Calculated properties

1. ordered PbSe0.5Te0.5 (P-3m1, #164): r2SCAN+rVV10+SOC formation energy -0.3 eV per atom
2. B1 Mg2 (P-3m1, #164): r²SCAN formation energy -0.1 eV per atom
3. Ag4 S4 Ti1 (I-42m, #121): r²SCAN formation energy -0.6 eV per atom
4. Co2 Mo1 Ta1 W2 (Fmm2, #42): GAM formation energy 0.1 eV per atom
5. Ge3 O8 Zn2 (C2/m, #12): r2SCAN+D3(BJ)-ATM (remark: doubtful: it includes the strain energy of another functional's geometry) formation energy -1.8 eV per atom
6. Au2 Ni1 Zn1 (Pmmm, #47): GGA-PBEsol formation energy -0.1 eV per atom
7. Se1 Sr9 Te2 (C2/m, #12): GGA-PBEsol formation energy -0.8 eV per atom
8. Cd2 Nb1 Rh3 (P4/mmm, #123): WC (remark: doubtful: it includes the strain energy of another functional's geometry) formation energy -0.3 eV per atom
9. Fr2 S3 (Cmc2_1, #36): r2SCAN+D3(BJ)-ATM+SOC formation energy -1.0 eV per atom
10. Cl4 In1 K2 Tl1 (P2/m, #10): r2SCAN+rVV10 formation energy -1.7 eV per atom
11. Ba1 Cu2 (P6/mmm, #191): LDA formation energy 0.1 eV per atom
12. Na2AgCl3 (Immm): r²SCAN formation energy -1.6 eV per atom
13. La2YGe (P4/mmm): r²SCAN formation energy -0.4 eV per atom
14. As1 Ga1 In4 P4 (I-4m2, #119): r2SCAN+D3(BJ)-ATM formation energy -0.4 eV per atom
15. Ba2 Ge1 I6 (R-3m, #166): r2SCAN+rVV10 (remark: doubtful: it includes the strain energy of another functional's geometry) formation energy -1.6 eV per atom
16. Al2 Ga1 Ir1 (Cmcm, #63): HSE formation energy -0.6 eV per atom
17. Ge1 Mg2 O4 (Cmc2_1, #36): MS1 formation energy -2.4 eV per atom
18. As1 In3 Sb2 (P3m1, #156): PET-OMAD-S (machine-learned potential) formation energy -0.1 eV per atom
19. Co1 O2 Se2 Sr2 Zn1 (P3m1, #156): HSE (remark: not the ground state) formation energy -1.9 eV per atom
20. Cd6 S4 Se1 Te1 (Cm, #8): r2SCAN+SOC formation energy -0.8 eV per atom
21. Nb1 Si2 Ti2 (P4/mbm, #127): WC formation energy -0.8 eV per atom
22. Au2 Sr1 Zr1 (P4/mmm, #123): r²SCAN formation energy -0.6 eV per atom
23. Br3 Ca1 Cl3 Sb1 Tl1 (P1, #1): PET-OMAD-S (machine-learned potential) formation energy -1.3 eV per atom
24. MgY2Li (P4mm): LAK formation energy 0.0 eV per atom
25. Al2 Ge1 Te1 (I-42d, #122): r²SCAN formation energy -0.3 eV per atom
26. Al1 Co3 Ni2 (P3m1, #156): r2SCAN+rVV10 formation energy -0.1 eV per atom
27. Pb4GeS3Se2 (I4mm): LAK (remark: doubtful: it includes the strain energy of another functional's geometry) formation energy -0.6 eV per atom
28. Hf1 Li1 N1 O1 (P-6m2, #187): RPA@r2SCAN formation energy -2.2 eV per atom
29. Al4HfZrN4 (P2/m): rev-vdW-DF2 (remark: doubtful: it includes the strain energy of another functional's geometry) formation energy -1.1 eV per atom
30. K2HfCl2Br4 (C2/m): r²SCAN formation energy -2.1 eV per atom
31. Cu1 Ti1 Zr1 (P4/nmm, #129): LDA (remark: doubtful: it includes the strain energy of another functional's geometry) formation energy -0.1 eV per atom
32. Zr2InN (R3m): RPA@r2SCAN formation energy -1.1 eV per atom